First-principles data

Ti2C in Cmcm by PBEsol → volume per atom 12.8 Å³ per atom
orthorhombic HfPtSi in Pnma by PET-OMAD-S (machine-learned potential) (remark: without LO-TO splitting) → highest Γ-point phonon frequency 381 cm-1
Fr2Mn2BrCl5 in Amm2 by PBEsol (remark: not the ground state) → highest spin moment of any atom 4.419 μ_B
tetragonal MnFe₂Ru in I4/mmm by r2SCAN (remark: without LO-TO splitting) → highest Γ-point phonon frequency 228 cm-1
LaYRu2Co2B4 in C222, +0.75% uniaxial strain along [100] by rev-vdW-DF2 → density of electronic states g(E) within roughly 0.2 eV on either side of the Fermi level 0.282 states/eV per atom, E_strained − E_unstrained 0.678 meV per atom, uniaxial stress (tension positive) 2.205 GPa
Li6SbAs in P4/nmm, 2 + 2 superlattice by r2SCAN → electron band mass 0.39 m_e
Ag2CdGeS2Se2 in Fmm2 by r2SCAN → volume per atom 24.7 Å³ per atom
tetragonal AgCo₂Al₃ in P4/mmm by LDA (remark: without LO-TO splitting) → highest Γ-point phonon frequency 383 cm-1